DFT results

hydroxylated α-cristobalite SiO2(101) (single silanols, 4.9 OH/nm²), band of the bend of CH bonded to two C and Zr (the 5th highest in wavenumber of 6 such; 2 modes per cell) at the reacting site after the step O-SiMe3* + ZrCp(NMe2)3 → O-Zr(C5H5)(NMe2)2* + SiMe3(NMe2) (earlier: SiMe3(NMe2) binds at O-H and loses NMe2 as HNMe2), 1.6 nm² surface cell
functional: r²SCAN+rVV10
remark: not checked against measurements; the product may have lower forms
out-of-plane IR intensity per cell: 0.7 km/mol